Calculated properties

Calculations on SnGeS$_4$ (P$\bar{4}$2c, no. 112) (with the lattice vectors of SnGeSe$_4$) with MACE-MPA-0 (machine-learned potential) yield a bulk modulus B of 10 GPa.

Calculations on Mg4PdHg2 (R-3m) (on the lattice of Mg4PdZn2) with r²SCAN yield a bulk modulus B of 92 GPa.

With bond-order (force field), we obtain for Cd$_2$SeTe (P$\bar{4}$m2, no. 115) a bulk modulus B of 44 GPa.

Calculations on WC-type tantalum carbide with HSE06 yield a bulk modulus B of 315 GPa. Experimentally, TaC (Fm-3m) has a bulk modulus of 330 GPa (298 K, isothermal).

Calculations on NbPt$_2$ (Fd$\bar{3}$m, no. 227) with HSE12 yield a bulk modulus B of 274 GPa.

With LDA, we obtain for chalcopyrite silver aluminum telluride a bulk modulus B of 58 GPa.

With PBEsol, we obtain for SrLiP (P6$_3$/mmc, no. 194) a bulk modulus B of 48 GPa.

With PET-OMat-S (machine-learned potential), we obtain for Pb$_2$CaNP (P4/mmm, no. 123) a bulk modulus B of 58 GPa.

With EAM (force field), we obtain for Co$_3$Pt$_2$Al$_3$ (R$\bar{3}$m, no. 166) a bulk modulus B of 137 GPa.

With r²SCAN, we obtain for GaVO$_4$ (gallium vanadate) (Pnc2, no. 30) a bulk modulus B of 202 GPa.

Calculations on BiAlO3 (P21/m) with HSE06 yield a bulk modulus B of 72 GPa.

With r²SCAN, we obtain for Os4Ni5 (I4/mmm) a bulk modulus B of 295 GPa.